Calculated properties

formula  symmetry  case  method  remark  heat of formation [eV per atom]  experiment
Ge₂Si  I4/mmm, no. 139  initially I4/mmm  TM  -  0.34  -
TiMoSe4  P2/m  -  rev-vdW-DF2  -  -0.78  -
MnNi₃Pt  I4mm, no. 107  -  r2SCAN meta-GGA  not the ground state; doubtful  -0.13  -
ZrTaSi₃C₅  Cm, no. 8  -  r2SCAN meta-GGA  -  -0.11  -
Cu₂CdSnSe₃Te  Aem2, no. 39  -  PET-OMAD-S (machine-learned potential)  -  -0.29  -
IrSn₂  Fm3̄m, no. 225  -  vdW-DF-C09  -  -0.21  -
ZnWO4  I41/a  -  HSE06 hybrid DFT  -  -1.83  ZnWO4 (P2/c): formation enthalpy = -293 kcal/mol (298 K)
WPt3  P63/mmc  -  WC  doubtful: it includes the strain energy of another functional's geometry  -0.24  -
Cu₂MnSiSSe₃  Cm, no. 8  -  r2SCAN meta-GGA  -  -0.57  -
MoCu₅  Cmmm, no. 65  -  PET-OMat-S (machine-learned potential)  -  0.25  -
MgWS₄  P2/c, no. 13  -  r2SCAN+rVV10  doubtful: it includes the strain energy of another functional's geometry  -0.81  -
CoCu₃  P4/nmm, no. 129  -  HSE06 hybrid DFT  doubtful: it includes the strain energy of another functional's geometry  0.04  -
NiFe  R3̄m, no. 166  -  DFT-LDA  doubtful: it includes the strain energy of another functional's geometry  0.07  -
Eu₂H₃Br  P3̄m1, no. 164  -  DFT (PBEsol)  -  -1.08  -
ZrRuCoMg  F4̄3m, no. 216  -  AM05  doubtful: it includes the strain energy of another functional's geometry  -0.18  -
BaMn₂Sn₂  I4/mmm, no. 139  -  r2SCAN meta-GGA  -  -0.45  -
Ti₂Mo₃  R3̄m, no. 166  -  r2SCAN-L  doubtful: it includes the strain energy of another functional's geometry  -0.14  -
In3AlP2Sb2  Amm2  -  PET-MAD-S 1.6 (machine-learned potential)  -  -0.29  -
In₄Al₃Sb₇  R3m, no. 160  14% unlike-species pairs, R3m ordering  r2SCAN meta-GGA  -  -0.23  -
NbW₂Se₆  Cm, no. 8  -  r2SCAN+rVV10  -  -0.73  -
In₄Al₂N₃P₃  P3m1, no. 156  -  DFT (PBEsol)  -  -0.17  -
RbCuC2  P4/mmm  -  DFT (PBEsol)  -  0.37  -
Sc4ZnAuAg6  I4mm  -  r2SCAN meta-GGA  -  -0.39  -
YAuTe₂  P3̄m1, no. 164  -  r2SCAN meta-GGA  -  -0.93  -
IrCuO4  I41md  -  DFT (PBEsol)  -  -0.70  -
In₅AgSeS₇  R3m, no. 160  -  PET-OMat-S (machine-learned potential)  -  -0.52  -
Al2SnGeO7  Cm  -  MACE-MPA-0 (machine-learned potential)  -  -2.35  -
SrCaMgPAs  Cmc2₁, no. 36  -  PBEsol+D3(BJ)  doubtful: it includes the strain energy of another functional's geometry  -1.16  -
RbAgC₂  P4₂/mmc, no. 131  -  r2SCAN+rVV10  doubtful: it relaxed to a cell whose proportions differ from the given one's by over 8%  0.34  -
BaV₂SnO₆  P4/mmm, no. 123  -  WC  doubtful: it includes the strain energy of another functional's geometry  -2.55  -
HfTiS₃Se  Cm, no. 8  -  PET-MAD-S 1.6+D3(BJ) (machine-learned potential)  -  -1.66  -
Ge₂Si₇C₃  Cm, no. 8  -  PET-MAD-S 1.6 (machine-learned potential)  -  0.26  -